Calculated properties

ZnS (space group P3m1) / r2SCAN (remark: signs depend on the cell's orientation) / piezoelectric stress coefficient (e15): 0.08 C/m² / piezoelectric stress coefficient (e22): -0.04 C/m² / piezoelectric stress coefficient (e31): 0.09 C/m² / piezoelectric stress coefficient (e33): -0.16 C/m²
half-Heusler ZrCoSb / r2SCAN (remark: signs depend on the cell's orientation) / piezoelectric stress coefficient (e14): -0.42 C/m²
SrHfGe2O7 (space group C2) / r2SCAN (remark: signs depend on the cell's orientation) / piezoelectric stress coefficient (e34): -0.73 C/m² / piezoelectric stress coefficient (e36): -0.07 C/m²
Ba2ZnTe2F2 (space group No. 115) / r²SCAN+rVV10 and r²SCAN (remark: signs depend on the cell's orientation) / piezoelectric stress coefficient (e15): 0.04 C/m² / piezoelectric stress coefficient (e31): -0.07 C/m²
RbCO2N5 (space group Cc) / r2SCAN (remark: signs depend on the cell's orientation) / piezoelectric stress coefficient (e11): -0.02 C/m² / piezoelectric stress coefficient (e12): 0.00 C/m² / piezoelectric stress coefficient (e13): -0.01 C/m² / piezoelectric stress coefficient (e15): 0.02 C/m² / piezoelectric stress coefficient (e24): -0.04 C/m² / piezoelectric stress coefficient (e26): -0.07 C/m²
Zr3O3N2 (space group No. 8) / r2SCAN (remark: signs depend on the cell's orientation) / piezoelectric stress coefficient (e31): -0.14 C/m² / piezoelectric stress coefficient (e32): -0.23 C/m² / piezoelectric stress coefficient (e33): -0.39 C/m² / piezoelectric stress coefficient (e35): -0.18 C/m²
Ca11Al14O32 (space group C2) / r2SCAN (remark: signs depend on the cell's orientation) / piezoelectric stress coefficient (e34): -0.19 C/m² / piezoelectric stress coefficient (e36): -0.01 C/m²
InPSe2S2 (space group No. 5) / r²SCAN+rVV10 and r²SCAN (remark: signs depend on the cell's orientation) / piezoelectric stress coefficient (e14): -0.02 C/m² / piezoelectric stress coefficient (e16): -0.09 C/m² / piezoelectric stress coefficient (e21): 0.14 C/m² / piezoelectric stress coefficient (e22): -0.08 C/m² / piezoelectric stress coefficient (e23): -0.22 C/m² / piezoelectric stress coefficient (e25): -0.19 C/m²